Calculated properties

| Compound | Space group | System | Theory | Remark | Result |
|---|---|---|---|---|---|
| CrNbCSi | #160 | at p = 6 GPa | r2SCAN | - | magnetic moment 0.57 μB per atom |
| ordered Zr$_{0.5}$Ti$_{0.5}$Si | #31 | under biaxial strain of -2% in the (010) plane | PET-OMat-S (machine-learned potential) | - | energy relative to the unstrained cell 11.27 meV/atom; mean in-plane stress, positive in tension -5.510 GPa |
| ordered K$_{0.5}$Na$_{0.5}$GaO$_{2}$ | #1 | - | PBE | doubtful: it includes the strain energy of another functional's geometry | energy relative to the C2/m order 1.104 meV/atom |
| Al$_{3}$Zr$_{4}$C$_{6}$ | #194 | ε_[0001] = +1.5%, uniaxial | MACE-MPA-0 (machine-learned potential) | - | volume 12.6 Å³ per atom |
| NiNbGe$_{2}$Si$_{2}$ | #5 | at p = 20 GPa | PET-OMAD-S (machine-learned potential) | - | volume 12.9 Å³ per atom |
| ordered LiTa$_{0.5}$Nb$_{0.5}$O$_{3}$ | #148 | - | r2SCAN | - | bulk modulus 154 GPa |
| Pb2SSe | P3m1 | - | PET-OMat-S (machine-learned potential) | - | elastic constant C11 48.31 GPa; elastic constant C12 50.59 GPa; elastic constant C13 9.07 GPa; elastic constant C33 49.31 GPa; elastic constant C44 10.69 GPa |
| Ga$_{2}$InScO$_{6}$ | #8 | under biaxial strain of +2% in the (001) plane | PBE | - | calculated band gap 1.66 eV |